Simulation summary

formula & symmetry & case & measured & theory & remark & result \\
\hline
MgAlBO4 & I-4 & - & MgAlBO4 (sinhalite, Pnma): density 3.48 g/cm³ (single crystal, natural gem, some iron) & r²SCAN & - & density 2.95 g/cm^3; energy above the convex hull of competing phases 75 meV atom⁻¹; cohesive energy per atom 6.20 eV per atom \\
Ho3PON4 & I4/mcm & - & - & HSE & 4f levels left out & calculated energy band gap 2.7 eV \\
ZnSbSe2S & P-3m1 & - & - & r²SCAN+rVV10 & - & density 5.12 g/cm^3; energy above the convex hull of competing phases 142 meV atom⁻¹; cohesive energy per atom 2.98 eV per atom; density of states at the Fermi energy 0.29 per eV per atom \\
CsGdO2 & P63/mmc & - & - & r²SCANh & - & maximum local magnetic moment 6.90 μB; magnetisation μ0M 0.00 T; magnetic energy difference ΔE = E_other − EFM (lowest-energy other order) -3 meV per magnetic atom \\
Ca2AgGaTe4 & I-42m & - & - & HSE & - & calculated energy band gap 2.1 eV \\
BaSr3Mn2Ti2O12 & P-4m2 & - & - & HSE & - & calculated energy band gap 2.6 eV \\
barium digermanide (BaGe2) & Pnma & P(Ge) & - & r²SCAN, against HSE06's band edges & - & P donor ionization energy 0.05 eV; acceptor charge transition level referenced to the VBM 0.94 eV; ionization energy of the deepest defect level, measured from the nearer band edge 0.05 eV \\
Sc4AsS4 & R-3m & - & - & r²SCAN+rVV10 & - & calculated energy band gap 0.0 eV \\
CuBe3 & P63/mmc & (0001) face & - & r²SCAN & - & surface formation energy 2.0 J m-2 \\
ErZnGa & P63mc & - & - & r²SCAN & 4f levels left out & calculated energy band gap 0.0 eV \\
CsHS4 & P1 & - & - & derived from HSE06, and from the study of self-trapping (r²SCAN+rVV10, with the carrier's self-interaction removed), with any spin-orbit correction & - & calculated band gap (including any spin-orbit correction) minus the self-trapped hole level depth 1.42 eV \\
SnNb8O21 & P2/c & - & - & the study of doping limits (r²SCAN, against HSE06's band edges) & - & p-type pinning level E_pin − E_VBM 0.88 eV \\
ZnSi2N2 & Cmc21 & (100) face & - & r²SCAN & may be polar & surface formation energy 1.3 J m-2 \\
NaGa3Ge & P4/mmm & (101) surface & - & r²SCAN & - & E_vac − EF 3.1 eV \\
Zr3TiO8 & I-42m & (112) surface & - & r²SCAN & - & surface formation energy 1.3 J m-2 \\
Ga2SeS & P63mc & - & - & HSE06+D3 & - & calculated energy band gap 1.9 eV \\